Calculated properties

trigonal TlRhMo2O8 (P-3m1)
functional: r2SCAN shifted to the HSE06 gap
long-wavelength refractive index: 2.12
high-frequency dielectric constant: 4.51
refractive index at 589 nm: 2.21
zero-frequency electronic birefringence Δn(0): 0.088
birefringence at 589 nm: 0.133
Abbe value: 16

tetragonal Rb2NaNiF6 (I4/mmm)
functional: r2SCAN+U shifted to the HSE06 gap
long-wavelength refractive index: 1.53
high-frequency dielectric constant: 2.35
refractive index at 589 nm: 1.55
zero-frequency electronic birefringence Δn(0): 0.054
birefringence at 589 nm: 0.060
Abbe value: 27

monoclinic PtGa2Br8 (C2/m)
functional: r2SCAN+rVV10 shifted to the HSE06 gap
long-wavelength refractive index: 1.96
high-frequency dielectric constant: 3.85
refractive index at 589 nm: 2.02
zero-frequency electronic birefringence Δn(0): 0.167
birefringence at 589 nm: 0.193
Abbe value: 20

orthorhombic Ac2In(SH)S4 (Cmc2_1)
functional: r2SCAN shifted to the HSE06 gap
long-wavelength refractive index: 2.41
high-frequency dielectric constant: 5.79
refractive index at 589 nm: 2.54
zero-frequency electronic birefringence Δn(0): 0.043
birefringence at 589 nm: 0.043
optical absorption edge at 1 μm⁻¹ (direct transitions only): 2.64 eV

Tl2SrPuSe4 (P2/m)
functional: r2SCAN+rVV10 shifted to the HSE06 gap
long-wavelength refractive index: 3.18
high-frequency dielectric constant: 10.1
refractive index at 589 nm: 2.68
zero-frequency electronic birefringence Δn(0): 0.504
birefringence at 589 nm: 0.576
optical absorption edge at 1 μm⁻¹ (direct transitions only): 0.61 eV

GeAs2O4 (P21/c)
functional: r2SCAN shifted to the HSE06 gap
long-wavelength refractive index: 1.99
high-frequency dielectric constant: 3.97
refractive index at 589 nm: 2.05
zero-frequency electronic birefringence Δn(0): 0.064
birefringence at 589 nm: 0.073
Abbe value: 24

orthorhombic GaF3 (Cmcm)
functional: r2SCAN shifted to the HSE06 gap
long-wavelength refractive index: 1.40
high-frequency dielectric constant: 1.96
refractive index at 589 nm: 1.41
zero-frequency electronic birefringence Δn(0): 0.001
birefringence at 589 nm: 0.001
Abbe value: 99
experimental value: GaF3 (R-3c): refractive index 1.457 (at 589 nm)

triclinic Fe2Ti3P6O24Te (P1)
functional: r2SCAN+U shifted to the HSE06 gap
long-wavelength refractive index: 1.86
high-frequency dielectric constant: 3.45
refractive index at 589 nm: 1.77
zero-frequency electronic birefringence Δn(0): 0.104
birefringence at 589 nm: 0.241
optical absorption edge at 1 μm⁻¹ (direct transitions only): 1.68 eV

rhombohedral Tb7CoI12 (R-3)
functional: r2SCAN+rVV10 shifted to the HSE06 gap
long-wavelength refractive index: 2.72
high-frequency dielectric constant: 7.41
refractive index at 589 nm: 2.15
zero-frequency electronic birefringence Δn(0): 0.216
birefringence at 589 nm: 0.451
optical absorption edge at 1 μm⁻¹ (direct transitions only): 0.70 eV

WO3 (P63/mcm)
functional: r2SCAN shifted to the HSE06 gap
long-wavelength refractive index: 2.20
high-frequency dielectric constant: 4.86
refractive index at 589 nm: 2.32
zero-frequency electronic birefringence Δn(0): 0.117
birefringence at 589 nm: 0.169
optical absorption edge at 1 μm⁻¹ (direct transitions only): 3.46 eV
experimental value: WO3 (P21/c): refractive index 2.5 (single crystal, 298 K, mean of principal indices, modified Chaulnes method), electronic permittivity 5 (300 K), size of the birefringence 0.42 (single crystal, 298 K, maximum birefringence, modified Chaulnes method)

orthorhombic C16H14O6 (Pba2)
functional: r2SCAN+rVV10 shifted to the HSE06 gap
long-wavelength refractive index: 1.89
high-frequency dielectric constant: 3.58
refractive index at 589 nm: 2.00
zero-frequency electronic birefringence Δn(0): 0.370
birefringence at 589 nm: 0.467
Abbe value: 9.1

monoclinic KZnInP2 (C2/m)
functional: r2SCAN+rVV10 shifted to the HSE06 gap
long-wavelength refractive index: 2.81
high-frequency dielectric constant: 7.88
refractive index at 589 nm: 3.24
zero-frequency electronic birefringence Δn(0): 0.267
birefringence at 589 nm: 0.425
optical absorption edge at 1 μm⁻¹ (direct transitions only): 1.77 eV